DFT results

According to PET-OMAD-S (machine-learned potential), MgGeN2 [P3m1] (+1% biaxial strain in the (0001) plane) has a minimum optical phonon frequency ω_min at the Γ point (imaginary modes negative) of 158.1 1/cm.
At the DFT-LDA level, CuCeCaO4 [Aem2, No. 39] (-0.5% biaxial strain parallel to (001)) shows a cell length a of 5.436 Å, a unit-cell edge length b of 5.064 Å, a unit cell dimension c of 12.06 Å, a D_calc of 6.154 g cm⁻³, a mean NN distance of 2.030 Å and a smallest first-neighbour distance of calcium of 2.208 Å.